Calculated properties

According to DFT-PBEsol, AgRhGeS4 (Imma) has a conduction-band effective mass of 0.43 m_e. At the DFT-HSE06 level, BaSrCaTeO6 (Cm) shows a conduction-band effective mass of 0.45 m_e. At the DFT-HSE06 level, wolframite-type MgMoO4 (P2/c) shows a conduction-band effective mass of 1.68 m_e. At the DFT (LDA) level, K4Na4SOSe2 (I4mm) shows a conduction-band effective mass of 0.26 m_e.